Fe2Pt(210) (No. 227) by r2SCAN => surface energy 2.1 J/m²